Calculated properties

LiGaTeS (Cc) by r2SCAN shifted to the HSE06 gap → RI at 589 nm (vibration direction 23° from a) 2.56, refractive index n along [010] at λ = 589 nm 2.60, index of refraction at 589 nm for light polarized 59° from the c-axis 2.66
RbTl2MnCl5 (I4/mcm) by r2SCAN+U+rVV10 shifted to the HSE06 gap → RI at 589 nm (polarization ⊥ c) 1.99, index of refraction along c at a wavelength of 589 nm 1.95
Mg2S8Sc3V (#166) by r2SCAN shifted to the HSE06 gap → RI at 589 nm (polarization ⊥ c) 2.50, index of refraction along c at a wavelength of 589 nm 2.58
Li3PaS8Y3 (#166) by r2SCAN shifted to the HSE06 gap → RI at 589 nm (polarization ⊥ c) 2.33, index of refraction along c at a wavelength of 589 nm 2.21